Calculated properties

1. Ba3FeSn2O9 (#164), at 5 GPa: AM05 volume 13.2 Å³/atom
2. NbPt2SSe5 (Cm): r²SCAN+D3(BJ) density 7.796 g/cm³, mean distance to the nearest neighbour 2.476 Å, lattice constant a 18.45 Å, lattice constant b 3.603 Å, lattice constant c 5.833 Å, β of the conventional cell 90.69 °
3. AlGeSb (#164): r²SCAN lattice constant a 4.266 Å, lattice constant c 10.58 Å, density 4.409 g/cm³, mean distance to the nearest neighbour 2.601 Å
4. Ge2Bi2Te5 (#1), P1 order with 56% unlike pairs: r²SCAN volume 33.6 Å³/atom
5. Nb3CuFe2 (#123): r²SCAN density 8.521 g/cm³, mean distance to the nearest neighbour 2.663 Å, lattice constant a 3.122 Å, lattice constant c 9.075 Å, mean distance from the Cu site to its 8 nearest neighbours 2.692 Å
6. Ta5Ru (#12), -1% biaxial strain in the (001) plane: BEEF-vdW density of states within about 0.2 eV of the Fermi level 0.722 states/eV per atom
7. SrMg2Hg2 (#139), +0.8% biaxial strain in the (100) plane: HSE06 calculated band gap 0.00 eV
8. N (#194), at 1.5 GPa: HSE06+BSE binding energy of the lowest direct exciton 5.355 eV, energy of the lowest bright exciton 7.270 eV, onset of strong absorption (10 per μm) 7.109 eV, reflectance at 589 nm 3.430 %, refractive index at 589 nm 1.455; vs lab value: N2 (solid) at ambient pressure: refractive index 1.22 (at 488 nm, 60 K)
9. Pt6Al8Si (#148): PBEsol+SOC energy of formation -0.91 eV/atom
10. TaTi2SiC4 (#156): PET-OMat-S (machine-learned potential) (remark: without LO-TO splitting) top optical phonon 765 cm-1
11. WSe3 (P4/mbm): LDA (remark: doubtful: it includes the strain energy of another functional's geometry) energy of formation 0.18 eV/atom
12. Zr2MnRh (#123), P4/mmm order with 67% unlike pairs: MACE-MPA-0 (machine-learned potential) volume 17.2 Å³/atom